At the LAK ΔSCF on r2SCAN geometries level, an O atom (bonded to 2 Ta at 2.01 to 2.09 Å and 1 Hf at 2.14 Å; 1.7 Å into the amorphous HfO2 from the electrode's outer plane) in a stack of amorphous HfO2 between TaN(001) electrodes with 4.8 more O per nm² (remark: atoms' shifts narrowly missed their lab check; one small model of the interface; the stack has a lower, rebuilt form; the shift's zero is unsure by a few tenths of an eV) shows an O 1s XPS chemical shift referenced to the average binding energy of amorphous HfO₂ sites 3 to 5.5 Å from the metal of -0.42 eV. At the HSE06 ΔSCF on r2SCAN+rVV10 geometries level, an O atom (in C2H6AlO3; bonded to O and Al; accepting an H bond from O) of the adsorbed product of the step O-AlMe2* + O3 → O-AlMe(OOOMe)* (earlier: AlMe3 monomer binds at O-H and loses Me as CH4) on hydroxylated α-Al2O3(0001), with 15.3 bridging OH per nm² (coverage 0.73 per nm²) (remark: not checked against measurements; the product may have lower forms) shows an O 1s core-level shift with respect to O bound to another O in gaseous O₃ of -5.77 eV. According to HSE06 ΔSCF, an O atom (bonded to 2 Si at 1.63 to 1.64 Å with an angle of 134°; 2.7 Å into the amorphous SiO2 from the SiO2/HfO2 interface nearest the channel's upper face) in a stack of HfO2/nitrided SiO2 on Si(001) (remark: atoms' shifts narrowly missed their lab check; one small model of the interface) has an O 1s core-level shift relative to the mean binding energy inside the amorphous SiO₂ on the channel's top face of 0.28 eV. At the LAK ΔSCF on r2SCAN geometries level, an O atom (neighbours Ga at 1.86 Å (which has 4 O), Zn at 1.95 Å (4 O), In at 2.11 Å (5 O)) in low-density amorphous InGaZnO₄ (5.24 g/cm³) (no defects, quench #1) (remark: not checked against measurements; a learned potential made the glass) shows an O 1s XPS binding energy shift vs. the mean over O atoms in the defect-free film of -0.13 eV. According to RPBE ΔSCF on r2SCAN+rVV10 geometries, an O atom (in C10H14CuO4; bonded to C, and to 2 Mo of the surface; O-C 1.32 Å, O-surface Mo 2.17 to 2.22 Å) of the adsorbed product of the step Cu(acac)2 → Cu(acac)* + acac* on bare Mo(110) (coverage 0.89 per nm²) (remark: not checked against measurements; the product may have lower forms) has an O 1s binding energy shift relative to O bonded to 2 H in gas-phase H₂O, with the work function of the adsorbate-free surface added of -3.31 eV. At the HSE06 ΔSCF on r2SCAN geometries level, the complex formed by Si incorporated on the Y sublattice and interstitial O in cubic yttrium oxide (space group Ia-3, No. 206) (charge +1, on the Y site with 6 O at 2.25 to 2.33 Å, atom: O with 1 O at 1.47 Å, 1 Si at 1.75 Å and 2 Y at 2.62 to 2.82 Å, part of the defect) (remark: such values missed their lab check) shows an EB(O 1s) − EB(O 1s, perfect crystal) of 4.01 eV. At the LAK ΔSCF on r2SCAN geometries level, an O atom (neighbours In at 2.06 Å (which has 5 O), In at 2.12 Å (5 O), In at 2.14 Å (5 O); 2.24 Å from the defect) at an O vacancy (charge +2; the missing O was bonded to 4 In; nearest metals In at 2.3 Å, In at 2.3 Å, In at 2.5 Å, In at 2.6 Å and Ga at 3.7 Å) in amorphous In-Ga-Zn oxide (In:Ga:Zn = 4:1:1) (remark: not checked against measurements; a learned potential made the glass; without the cell's charged background, about 0.2 eV higher per unit of positive charge) shows an O 1s XPS binding energy shift vs. the mean over O atoms in the defect-free film of 0.09 eV. According to PBEsol ΔSCF on HSE06 geometries, an O atom (bonded to 2 Si at 1.63 Å with an angle of 135°; 4.3 Å into the amorphous SiO2 from the interface) in a stack of SiO2 on Si(110) (model 2) (remark: atoms' shifts narrowly missed their lab check; one small model of the interface) has a core-level shift (CLS) of O 1s from its mean binding energy at interior sites of the amorphous SiO₂ of 0.19 eV, a ΔEB(O 1s, initial state) relative to the amorphous SiO₂ interior mean of 0.22 eV and a final-state contribution to the O 1s core-level shift relative to the mean line inside the amorphous SiO₂ of -0.03 eV. According to HSE06 ΔSCF, an O atom (bonded to 2 Si at 1.62 to 1.63 Å with an angle of 114°; 1.9 Å into the amorphous SiO2 from the SiO2/Al2O3 interface nearest the channel's upper face) in a stack of (001) silicon with Al₂O₃ over an interlayer of SiO₂ (remark: atoms' shifts narrowly missed their lab check; one small model of the interface) has an O 1s core-level shift relative to the mean binding energy inside the amorphous SiO₂ on the channel's top face of 0.28 eV. According to HSE06 ΔSCF on r2SCAN+rVV10 geometries, an O atom (bonded to C; accepting an H bond from N, accepting an H bond from O) of intact adsorbed hexafluoroacetylacetone (enol) on β-Si₃N₄(0001) surface with 6.0 NH₂ and 6.0 NH groups per nm² (coverage 0.67 × 10¹⁴ cm⁻²) (remark: not checked against measurements; at best metastable, as a reacted form is lower) has a core-level O 1s binding-energy shift (relative to O bonded to C in gaseous Hhfac) of -4.51 eV. At the HSE06 ΔSCF on r2SCAN+rVV10 geometries level, an O atom (in C3H10HfNO2; bonded to H and Hf; accepting an H bond from O; one of 2 alike) of the adsorbed product of the step O-Hf(NEtMe)2(OH)* + H2O → O-Hf(NEtMe)(OH)2* + HNEtMe (earlier: Hf(NEtMe)4 binds at O-H and loses NEtMe as HNEtMe, then H2O replaces the grafted group's NEtMe with OH, releasing HNEtMe) on α-cristobalite SiO2(101) with 4.9 single silanols per nm² (coverage 0.61 per nm²) (remark: not checked against measurements; the product may have lower forms) shows a shift in O 1s core ionisation energy relative to oxygen attached to 2 H in H₂O gas of -2.27 eV. At the PBEsol ΔSCF on r2SCAN+rVV10 geometries level, an O atom (in CH3O3S; bonded to S, and to La of the surface; accepting an H bond from O) of the adsorbed product of the step OH* + MeSO3H → O3SMe* + H2O on La₂O₃(0001) (hexagonal, hydroxylated, 10.0 OH/nm²) (coverage 0.83 × 10¹⁴ cm⁻²) (remark: not checked against measurements; one of several forms of this termination; the surface is metastable, as it has a lower form; the product may have lower forms; a little less sure, as it converged slowly) shows an O 1s binding energy shift relative to O bonded to S in gas-phase methanesulfonic acid of -2.34 eV. According to HSE06 ΔSCF on r2SCAN geometries, an O atom (of a hydroxyl; neighbours Zn at 1.96 Å (which has 4 O), In at 2.20 Å (4 O), In at 2.23 Å (6 O); H at 0.992 Å; 0.99 Å from the defect) at interstitial H (charge -1; as a hydroxyl; nearest metals Zn at 2.5 Å, Ga at 2.6 Å, In at 2.8 Å, In at 2.9 Å and In at 3.0 Å) in amorphous multicomponent oxide with In, Ga and Zn cations in a mole ratio of 2:3:1 (remark: a learned potential made the glass; metals trap two of the electrons, and in HSE06 such forms are almost never as stable as charge +1; includes a lasting rearrangement of the glass; without the cell's charged background, about 0.2 eV higher per unit of positive charge) has an O 1s XPS binding energy shift vs. the mean over O atoms in the defect-free film of 0.30 eV. According to r2SCAN ΔSCF, an O atom (of a hydroxyl; neighbours Zn at 2.05 Å (which has 4 O), In at 2.21 Å (6 O), Zn at 2.25 Å (5 O); H at 0.989 Å; 0.99 Å from the defect) at interstitial H (charge -1; as a hydroxyl; nearest metals Zn at 2.0 Å, Zn at 2.2 Å, Zn at 2.6 Å, In at 2.6 Å and Zn at 2.7 Å) in amorphous In-Zn oxide (In:Zn = 1:3) (remark: a learned potential made the glass; it may ionize in a larger cell; metals trap two of the electrons, and in HSE06 such forms are almost never as stable as charge +1; without the cell's charged background, about 0.2 eV higher per unit of positive charge) has an O 1s XPS binding energy shift vs. the mean over O atoms in the defect-free film of 0.58 eV. At the HSE06 ΔSCF on r2SCAN geometries level, an O atom (neighbours In at 2.09 Å (which has 5 O), In at 2.12 Å (4 O), In at 2.18 Å (6 O), In at 2.53 Å (6 O); 2.87 Å from the defect) at interstitial H (charge -1; as H on metal; nearest metals In at 1.7 Å, Zn at 2.3 Å, Ga at 3.0 Å, In at 3.4 Å and In at 3.4 Å) in amorphous multicomponent oxide with In, Ga and Zn cations in a mole ratio of 2:1:1 (remark: not checked against measurements; a learned potential made the glass; usually not the lowest form at this charge; without the cell's charged background, about 0.2 eV higher per unit of positive charge) shows an O 1s XPS binding energy shift vs. the mean over O atoms in the defect-free film of -0.82 eV. At the HSE06 ΔSCF level, an O atom (bonded to 3 Al at 1.86 to 1.91 Å; 2.4 Å from the defect's centre; 1.3 Å into the amorphous Al2O3 from the interface at the N face (000-1) of Al0.25Ga0.75N) at an O vacancy (charge +2; 3.2 Å into the amorphous Al2O3 from the interface at the N face (000-1) of Al0.25Ga0.75N) in a stack of Al₂O₃ film on the Al₀.₂₅Ga₀.₇₅N(0001) substrate (remark: atoms' shifts narrowly missed their lab check; one small model of the interface; the glass has partly ordered; includes a wider rearrangement of the stack; atoms move off their sites; not converged with the cell's size) shows an O 1s core-level shift with respect to the mean binding energy in the interior of a-Al₂O₃ without the defect of 1.05 eV.